DFT results

[PBEsol+D3(BJ)+SOC] In2Al2PSbAs2 in Pm: V/N = 25.3 Å³/atom